First-principles data

pristine RuAl (110) facet, surface Ru atom (bonded to 6 Al and 4 Ru, and to C and Si of the adsorbate; 0.3 Å above the adsorbate-free surface's top heavy atom) beside reacted SiMe3(NHSiMe3) (split into C5H16NSi2 (on Ru) and CH3 (on Ru)), coverage 1.00 per nm² | RPBE ΔSCF on r2SCAN+rVV10 geometries (remark: its lab check passed, but had no case like this; its calibration, in a metal, may not carry over; other products may be lower) | binding energy of the Ru 3d5/2 photoemission line (zero at the Fermi level, calibrated using one measured line) 279.09 eV
second intermediate in the aqueous cleavage of the Si-O bond of SiF3-OB(OH)2 (a cluster model of borosilicate glass) by water (helped by H3PO4), 3 further explicit waters, etchant at 1 mol/L, associative path; at this point: adduct | ωB97M-V/SMD//B3LYP-D4 | Si-O WBO (bond to leaving group) 0.64 | IAO-derived charge of the silicon center 2.02 e | leaving O atom charge (IAO) -0.87 e
polar orthorhombic (Pca21) Hf0.5Zr0.5O2 with Ca on 3.12% of the cation sites and compensating vacancies on 1.56% of the O sites, clamped to the polar phase's (111) plane at +3% biaxial strain, in its own lowest orientation, one quasi-random Zr16Hf15CaO63 cell | r2SCAN (remark: not checked against measurements) | calculated electronic band gap (counting any defect levels) 4.07 eV
hydroxyl-covered monoclinic ZrO2(-111) with a bridging OH density of 4.5 × 10¹⁴ cm⁻², C atom (in C12H33HfN4; bonded to 3 H and N; one of 4 alike) of reacted Hf(NEtMe)4 (turned into C12H33HfN4 (with H from the slab, on O and Zr)), coverage 0.75 per nm² | PBEsol ΔSCF on r2SCAN+rVV10 geometries (remark: its lab check passed, but had no case like this; other products may be lower) | EB(C 1s) (adsorbate-free surface E_vac = 0, calibrated to one experimental line) 290.23 eV